[r²SCAN+rVV10 on rescaled rev-vdW-DF2 geometries] a layer of atomic N on the Al/Ru-terminated RuAl(110) surface, 5.3 N atoms/nm² (remark: the same calculation in rev-vdW-DF2 missed its lab check on pure metals; the slab may have a lower magnetic state): mean adsorption energy per adsorbed N atom with respect to gaseous NH3 minus 3/2 H2, negative = exothermic = 0.21 eV
[BEEF-vdW on rescaled rev-vdW-DF2 geometries] N/NiSi(010) with Ni/Si termination, N present as an atomic layer, b < a < c, N coverage 10.4 nm⁻² (remark: the same calculation in rev-vdW-DF2 missed its lab check on pure metals): mean adsorption energy per adsorbed N atom with respect to gaseous NH3 minus 3/2 H2, negative = exothermic = 0.30 eV
[r²SCAN+rVV10 on rescaled rev-vdW-DF2 geometries] layer of atomic N on the Si-terminated MnP-type RhSi(011) surface, b < a < c, N coverage 5.1 nm⁻² (remark: the same calculation in rev-vdW-DF2 missed its lab check on pure metals; metastable, as a structure with another adatom moved lies lower): mean adsorption energy per adsorbed N atom with respect to gaseous NH3 minus 3/2 H2, negative = exothermic = 1.63 eV